According to DFT-PBEsol, ScCoAl5 (P4/mmm) has a ρ(300 K) for 8 nm × 8 nm wire of 20.9 μΩ·cm.
According to DD-r2SCANH with spin-orbit coupling, rhombohedral LiSe2Y (No. 160) has a DD-r²SCANH Eg(min. direct) − Eg(fundamental) of 0.92 eV.